Simulation summary

Crystal; Symmetry; Case; Theory; Remark; Result
In7Mg2; P-31m; -; PBEsol; -; formation enthalpy -0.05 eV/atom
Ta3Ni; Pm-3n; Sc substituting for Ta, 1 in 24; WC; -; D(E) averaged from about 0.4 eV below to about 0.4 eV above EF 0.907 states/eV per atom
ScCuOS; R-3m; (11-20) surface, 9.0 Å film; LDA; -; E_vac − E_VBM 5.11 eV
Ta2Ti3C5; Immm; -; r2SCAN+rVV10; -; atomic volume 10.5 Å3/atom
Ga2RuMg(010); P21/c; 7.4 Å thick layer; PBEsol; -; γ_surf 1.67 J m⁻²
CdS; Cm; Hg_{Cd} (site 6 of 6), 1/18 substitution; LDA; doubtful: it includes the strain energy of another functional's geometry; ΔE_sub 0.87 eV
Sc4MgC2S; P-6m2; -; r2SCAN; -; D(E) averaged from about 0.2 eV below to about 0.2 eV above EF 0.467 states/eV per atom
KMnCl3; P21/m; neutral K vacancy, 30-atom cell; r2SCAN; not the ground state; "avg. 1NN radial relaxation around the defect (+ outward, − inward) 0.166 Å; max. displacement of host atoms 0.501 Å"
Tl3RbI4; Cmmm; -; r2SCAN; -; "a 10.10 Å; b lattice parameter 14.28 Å; unit cell dimension c 5.047 Å"
CdAg2P2S6; C2/c; freestanding sheet, N = 2 layers; MACE-MPA-0+D3(BJ) (machine-learned potential); -; cleavage energy 0.44 J m⁻²
Ni2VTiSi2Ge2; Fmmm; -; WC; -; calculated Eg 0.00 eV
SrHOCl; P63mc; -; HSE06; -; "a 4.157 Å; unit cell dimension c 10.03 Å; theoretical density 3.099 g cm⁻³; average nearest-neighbor distance 1.814 Å; min. internuclear distance 0.963 Å"
V2NiSe6; C2/m; freestanding sheet, 1 layer thick; r2SCAN+D3(BJ); -; cleavage energy 0.48 J m⁻²
NbCoGe; F-43m; -; PBEsol; -; atomic volume 15.0 Å3/atom
Zn2HgSSe2(100); I-4m2; 6.0 Å thick layer; N12-SX; -; E_vac − E_VBM 5.75 eV
Ga5NiPdSr(010); Imm2; 17.8 Å thick layer; HSE12s; -; work function 3.90 eV